Calculated properties

Within PET-OMAD-S+D3(BJ) (machine-learned potential), rhombohedral Sb$_2$Te$_3$ (R$\bar{3}$m, No. 166) (+1.5% uniaxial deformation along [11$\bar{2}$0]) is found to have a lowest optical phonon at the zone centre (negative if imaginary) of 57.94 cm⁻¹. Within DFT-PBEsol, trigonal CaZn$_2$P$_2$ (P$\bar{3}$m1, No. 164) (biaxial ε$_∥$ = -2%, (0001) plane) is found to have a lowest optical phonon at the zone centre (negative if imaginary) of 90.40 cm⁻¹, a mean electronic relative permittivity of 11.35 and a long-wavelength refractive index (mean over directions) of 3.369. rhombohedral NiCuAl$_2$ (R3m, No. 160) was studied in PET-OMat-S (machine-learned potential), where its lowest optical phonon at the zone centre (negative if imaginary) equals 91.36 cm⁻¹. Within MACE-MPA-0 (machine-learned potential), rhombohedral SnCSi$_6$ (R3m, No. 160) is found to have a lowest optical phonon at the zone centre (negative if imaginary) of 90.00 cm⁻¹.